According to r2SCAN, a Cu interstitial in ferroelectric lithium niobate has a r<sub>min</sub>(Cu–O), charge state q = +5 of 1.87 Å and a r<sub>min</sub>(Cu–O), charge state q = 0 of 1.94 Å.
According to DD-RSH-CAM, interstitial Cu in Dy2O3 in Ia-3 has a r<sub>min</sub>(Cu–O), charge state q = +3 of 2.02 Å, a r<sub>min</sub>(Cu–O), charge state q = +2 of 2.00 Å, a r<sub>min</sub>(Cu–O), charge state q = +1 of 1.93 Å and a r<sub>min</sub>(Cu–O), charge state q = -1 of 2.10 Å.
At the HSE06 level, Cu replacing Al in magnesium aluminate spinel in Fd-3m shows a r<sub>min</sub>(Cu–O), charge state q = -2 of 2.16 Å and a Δr(Cu) from the lattice site, q = -2 of 0.07 Å.